Calculated properties

| crystal | space group | system | functional | remark | surface energy σ [J m-2] |
|---|---|---|---|---|---|
| Mg2Sc2Pt3(10-11) surface | R-3m | 11.6 Å film | DFT-PBEsol | - | 1.5 |
| L12 PdCu3 | Pm-3m | (311) surface, 4.4 Å film | HISS | doubtful: it includes the strain energy of another functional's geometry | 1.6 |
| Ru3PtGeSi3(110) surface | P4mm | 10.6 Å film | MACE-MPA-0 (machine-learned potential) | - | 0.9 |
| Cd3ZnS2Te2(11-20) surface | P3m1 | 4.3 Å film | DFT-HSE06 | - | 0.2 |
| B2 SmTl(110) surface | - | 13.7 Å film | DFT-PBEsol | - | 0.7 |
| KSr2RuO5(010) surface | Immm | 6.1 Å film | DFT-HSE06 | not the ground state; doubtful: it includes the strain energy of another functional's geometry | 0.8 |
| Sc4SiSe3(100) surface | I4/mmm | 5.4 Å film | DFT-PBEsol | - | 0.7 |
| Heusler YAu2In(110) surface | Fm-3m | 7.3 Å film | DFT-HSE06 | doubtful: it includes the strain energy of another functional's geometry | 1.0 |
| In6Ga2Bi(100) surface | C2/m | 9.6 Å film | WC | doubtful: it includes the strain energy of another functional's geometry | 0.5 |
| TiNi2Si6(10-10) surface | P-3m1 | 6.4 Å film | vdW-DF | doubtful: it includes the strain energy of another functional's geometry | 1.2 |
| CsTl2NbTe4(100) surface | I-42m | 8.2 Å film | optB88-vdW | doubtful: it includes the strain energy of another functional's geometry | 0.3 |
| Co2AuCu3Sn6 | P312 | (11-20) surface, 10.6 Å film | PET-OMat-S (machine-learned potential) | - | 0.8 |
| ZrCu3(0001) surface | P63/mmc | 8.4 Å film | GAM | doubtful: it includes the strain energy of another functional's geometry | 1.7 |
| Mg4Zn3(0001) surface | P63/m | 4.6 Å film | DFT-HSE06 | doubtful: it includes the strain energy of another functional's geometry | 0.7 |
| Mo3N2(10-11) surface | R-3m | 9.8 Å film | r2SCAN+rVV10 | - | 3.0 |
| ScNbRuRh(110) surface | F-43m | 11.2 Å film | DFT-PBEsol | - | 1.9 |